Calculated properties

With DFT (LDA), we obtain for AlGaN2 [P3m1] a bulk modulus of 202 GPa.
With DFT-PBE, we obtain for NiGe [P63/mmc] a D(E) averaged from about 0.2 eV below to about 0.2 eV above E_F of 0.513 states/eV per atom, an average Fermi velocity of 6.704 10⁵ m/s and a total-energy difference E − E_Pnma of 24.06 meV per atom.
With DFT-PBE, we obtain for L12 Fe3Pt [Pm-3m] a magnetic moment of 2.13 μ_B/atom. Experiment gives it a saturation moment per atom of 2.2 μB (Cu3Au (L1_2) type, ordered, extrapolated to 0 K, magnetization).
With DFT-PBE, we obtain for WNiSrBaO6 [F-43m] a magnetic moment of 0.20 μ_B/atom.
Calculations on SnCoGe [Pbca] with DFT-PBE yield a formation energy from the elements of -0.05 eV atom⁻¹.
With DFT-PBE, we obtain for HgZnGaSb2 [P2/m] (at 8 GPa) a cell volume per atom of 22.8 A^3/atom.
Calculations on Ni2NBr [P3m1] (P = 10 GPa) with DFT-PBEsol yield an a of 3.168 angstrom, a lattice parameter c of 5.890 angstrom, a mass density of 6.854 g/cc, a mean nearest-neighbour distance of 1.929 angstrom, a shortest N–neighbor distance in the first coordination shell of 1.732 angstrom and a longest N–neighbour distance in the first coordination sphere of 1.833 angstrom.
Calculations on α-alane (AlH3) with DFT-PBE yield a polycrystalline shear modulus in the Voigt-Reuss-Hill approximation of 42.00 GPa, a Hill-averaged Young's modulus of 83.59 GPa, a second-order elastic constant C11 of 70.86 GPa, a second-order elastic constant C12 of -19.01 GPa and a second-order elastic constant C13 of 14.79 GPa.
With SevenNet-0 (machine-learned potential), we obtain for MoW2Ta [P2/m] a bulk modulus of 262 GPa.
With DFT (LDA), we obtain for Sn2CaBaO6 [Fm-3m] (remark: doubtful) a hole effective mass (harmonic mean over directions) of 0.955 m_0.
With DFT-PBE, we obtain for NbBiCs4Br12 [R-3m] a cell volume per atom of 41.7 A^3/atom.
With MACE-MPA-0 (machine-learned potential), we obtain for AlNiFeRu [F-43m] a lowest optical phonon frequency at Γ (imaginary shown as negative) of 186.3 cm^-1.